| compound | system | method | remark | result |
|---|---|---|---|---|
| (Mg, W) co-doped CaTiO₃ perovskite (1 Mg and 1 W on Ti sites per 8 f.u.) | most favorable arrangement found, cell and ions relaxed, space group P1, referred to pseudo-cubic axes a ≤ b ≤ c | PBEsol on r2SCAN+rVV10 geometries | not checked against measurements | ⟨Z*aa⟩ of O -2.90 e; mean Born charge of oxygen in the b direction -2.90 e; mean Z*cc(O) -2.87 e |
| anatase-phase TiO₂ with 1 Nd substituted for Ti and 1 H inserted interstitially in a cell of 16 formula units | most stable configuration found, fully relaxed, Pm symmetry, ideal anatase axes, a ≤ b | PBEsol on r2SCAN+rVV10 geometries | not checked against measurements | ⟨Z*aa⟩ of O -3.11 e; mean Born charge of oxygen in the b direction -3.04 e; mean Z*cc(O) -2.71 e; ⟨Z*aa⟩ of H 0.66 e; mean Born charge of hydrogen in the b direction 0.43 e; mean Z*cc(H) 0.38 e |
| perovskite SrHfO₃ with 1 Bi and 1 K co-substituted on the Sr site in 8 formula units | Pm-symmetry configuration, lowest in energy of those found, stress σ = 0, pseudocubic directions with c ≥ b ≥ a | PBEsol on r2SCAN+rVV10 geometries | not checked against measurements | ⟨Z*aa⟩ of O -2.78 e; mean Born charge of oxygen in the b direction -2.76 e; mean Z*cc(O) -2.77 e |